Simulation summary

| formula | symmetry | system | theory | remark | result |
|---|---|---|---|---|---|
| amorphous In-Ga-Zn oxide (In:Ga:Zn = 1:1:4) | - | Zn atom (bonded to 4 O at 1.93 to 2.00 Å), defect-free, quenched sample 5 | LAK on r2SCAN geometries | such values missed their lab check; a learned potential made the glass; the sign means little, as η is near 1 | C_Q (e²qQ/h) of ⁶⁷Zn 16.7 MHz |
| interstitial oxygen near the interfaces of a HfO₂/SiO₂ bilayer dielectric on Si(001) | - | 1.9 Å into the amorphous HfO2 from interface 2, the first interface of SiO2 with HfO2, bonded to 2 Hf + 1 O at charge 0, bonded to 3 Hf at charge -2 | r²SCAN | one site in one model; shallow levels aren't counted | charge state stable for all Fermi levels in the Si band gap -2 e |
| surface reaction SiH₃CH₃* → CH₃* + SiH₃* over Si-terminated tetragonal WSi₂(112) pre-covered by 16.9 F atoms per square nanometre | - | 1.24 nm² cell | rev-vdW-DF2 | this method missed its lab check on clean surfaces' barriers; the surface itself rearranges; the layer rearranges into a lower form than its reference; the layer has a lower arrangement that the search missed; the barrier may be too high, as the path starts above the reactants' lowest state; counts from the reactant's rearranged layer; the top may be too high, as its layer is in a higher form than the reactant's; may include a further rebuilding of the surface; only an estimate, as no saddle converged | transition-state energy relative to the adsorbed reactant 5.76 eV |
| cleavage of Si-O in Si(OH)₃-OC(O)CH₃ (cluster model for deposited SiO₂) by anionic OH⁻, in water | - | 3 further explicit waters, etchant at 1 mol/L, associative path | LC-ωPBE-D3(BJ)/SMD//B3LYP-D4 | this method missed its lab check | ΔG‡(25 °C, largest rise from reactants or any earlier minimum) 51.1 kJ/mol; base-10 logarithm of the per-bond Eyring rate in s⁻¹ at 25 °C and an etchant concentration of 1 mol L⁻¹ 3.8 |
| amorphous indium-zinc oxide (1:2 In:Zn) | - | O atom (bonded to 2 In and 3 Zn; to 1 In and 3 Zn without the defect; 3.62 Å from the defect) at an O vacancy holding two H (charge +2; as one H on metal and a hydroxyl; the missing O was bonded to 2 In and 2 Zn; nearest metals Zn at 1.9 Å, In at 2.4 Å, Zn at 2.7 Å, In at 2.7 Å and Zn at 3.1 Å) | r²SCAN | not checked against measurements; a learned potential made the glass; without the cell's charged background, about 0.2 eV higher per unit of positive charge; with the core hole its sign may differ | initial-state O 1s core-level shift (CLS) from the mean O binding energy in the defect-free film 0.08 eV; initial-state ΔBE(O 1s) vs. the same atom without the defect 0.27 eV |
| Si₀.₅Ge₀.₅(100) with all dimers as OH–Si–Ge–H, alternating in orientation along the row | - | Cl atom (bonded to Si of the surface) of reacted ClF3 (split into Cl (on Si) and 3 × F (on Si)), coverage 0.82 per nm² | r2SCAN ΔSCF on r2SCAN+rVV10 geometries | not checked against measurements; one random arrangement of the alloy; other products may be lower | Cl 2p3/2 BE shift from Cl with 3 bonded F neighbors in ClF₃ vapor -8.38 eV; Cl 2p3/2 CLS in the initial-state approximation, relative to Cl bonded to 3 F in an isolated ClF₃ molecule -6.22 eV; screening term in ΔEB(Cl 2p3/2) relative to Cl bound to 3 F in ClF₃(g) -2.16 eV |
| 4H-SiC | P63mc | Sc on Si's site next to vanadium (V, which isn't a vacancy) on Si's site, 4H polytype, charge -1, spin 1/2, on the quasi-cubic site of Si and the quasi-cubic site of Si, about C1 symmetry | r2SCAN on HSE06 geometries | - | total spin-up minus spin-down population of the C atoms -0.06 electrons; total spin-up minus spin-down population of the Sc atoms -0.01 electrons; total spin-up minus spin-down population of the Si atoms 0.09 electrons; total spin-up minus spin-down population of the V atoms 0.98 electrons |
| the gas-phase protolysis MoHCp(CO)3 + N2H4 → Mo(NH2NH)Cp(CO)3 + H2 | - | - | r2SCAN-D4//ωB97X-D3(BJ) | the same calculation in ωB97M-V missed its lab check on transition metals' reaction enthalpies | ΔH_rxn at 298 K 63.4 kJ/mol |